At the DFT-PBEsol level, monoclinic Ta-Nb-Co-Mo compound Ta2NbCo2Mo4 (C2/m, no. 12) shows a computed E_gap of 0.00 eV.
At the DFT-PBEsol level, TaW8 (I4/mmm) shows a computed E_gap of 0.00 eV.